r²SCAN molecular dynamics gives the recoil ejection of Cl from the surface of Si(100)-(2×1), with one H on each dimer atom, then modified (H replaced by Cl: 6.8 per nm²) (kick along the outward normal to the Cl atom, which has 1 Cl-Si bond to the surface and is outermost, 1.18 nm² cell at 0 K) (remark: this method missed its lab check on differences between elements' cohesive energies; from the kinematics of one elastic head-on hit from behind, so not a sputtering threshold) a minimum He ion energy needed to transfer the threshold recoil energy of 13.8 eV, a minimum Ne ion energy needed to transfer the threshold recoil energy of 5.43 eV, a minimum Ar ion energy needed to transfer the threshold recoil energy of 5.04 eV, a minimum Kr ion energy needed to transfer the threshold recoil energy of 6.01 eV, a minimum Xe ion energy needed to transfer the threshold recoil energy of 7.50 eV and a minimum incident electron energy to transfer the threshold recoil energy of 75.6 keV.
r²SCAN molecular dynamics predicts that the recoil ejection of Si from the surface of clean Si0.5Ge0.5(100)-p(2×2) surface with buckled dimers (kick 25° from the outward normal at a random open azimuth to the Si atom, which has 3 Si-Ge bonds to the surface and lies 0.88 Å below the highest atom, 1.22 nm² cell at 0 K) (remark: not checked against measurements; from the kinematics of one elastic head-on hit from behind, so not a sputtering threshold) has a minimum He ion energy needed to transfer the threshold recoil energy of 15.2 eV, a minimum Ne ion energy needed to transfer the threshold recoil energy of 6.82 eV, a minimum Ar ion energy needed to transfer the threshold recoil energy of 6.85 eV, a minimum Kr ion energy needed to transfer the threshold recoil energy of 8.83 eV, a minimum Xe ion energy needed to transfer the threshold recoil energy of 11.4 eV and a minimum incident electron energy to transfer the threshold recoil energy of 78.9 keV.
r²SCAN molecular dynamics predicts that the recoil ejection of O from the surface of initially clean W(110) with 3.5 O atoms added per nm² (oxygen at the very top of the slab, attached through 3 O–W bonds, recoiling perpendicularly outward, 0 K, 0.85 nm² cell) (remark: this method missed its lab check on differences between elements' cohesive energies; from the kinematics of one elastic head-on hit from behind, so not a sputtering threshold) has a minimum He ion energy needed to transfer the threshold recoil energy of 11.8 eV, a minimum Ne ion energy needed to transfer the threshold recoil energy of 7.69 eV, a minimum Ar ion energy needed to transfer the threshold recoil energy of 9.29 eV, a minimum Kr ion energy needed to transfer the threshold recoil energy of 14.1 eV, a minimum Xe ion energy needed to transfer the threshold recoil energy of 19.6 eV and a minimum incident electron energy to transfer the threshold recoil energy of 52.6 keV.
r²SCAN molecular dynamics gives the recoil ejection of O from the surface of fluorinated monoclinic HfO2(001), with 7.6 bridging F per nm² (O recoil perpendicular to and away from the surface, site 0.21 Å below the outermost atom, 2 O–Hf surface bonds, cell area 1.06 nm², 0 K) (remark: not checked against measurements; from the kinematics of one elastic head-on hit from behind, so not a sputtering threshold) a minimum He ion energy needed to transfer the threshold recoil energy of 16.2 eV, a minimum Ne ion energy needed to transfer the threshold recoil energy of 10.5 eV, a minimum Ar ion energy needed to transfer the threshold recoil energy of 12.7 eV, a minimum Kr ion energy needed to transfer the threshold recoil energy of 19.3 eV, a minimum Xe ion energy needed to transfer the threshold recoil energy of 26.8 eV and a minimum incident electron energy to transfer the threshold recoil energy of 70.7 keV.